Calculated properties

| formula | symmetry | system | method | result |
|---|---|---|---|---|
| Y2Mn2CSi2 | C2/m | spins ferromagnetic | PBEsol | total magnetic moment per atom 0.13 μ_B/atom |
| La6CuAuAl6Si4 | P-62m | +4.5% biaxial strain in the (0001) plane, other dimensions held | r2SCAN | mean NN distance 2.925 Å; shortest Al–neighbor distance in the first coordination shell 2.729 Å; maximum distance from Al to its first-shell neighbors 3.052 Å |
| rhombohedral MoScN2 | R-3m, no. 166 | - | PET-OMAD-S (machine-learned potential) | V/N 10.3 Å^3/atom |
| tetragonal Al4Co2RhRu | I4/mmm, no. 139 | -1.5% biaxial strain in the (001) plane | optB88-vdW | theoretical band gap Eg 0.00 eV |